DFT results

Crystal, Symmetry, Case, Method, N(E) within ~0.4 eV of EF [states/eV per atom]
Sr2TiTaO6, "P4/mmm, no. 123", "bismuth atom occupying a strontium lattice site (BiSr), 12.5% Bi", r²SCAN, 0.259
HfTiC2, "Pmmn, no. 59", -, PW91, 0.155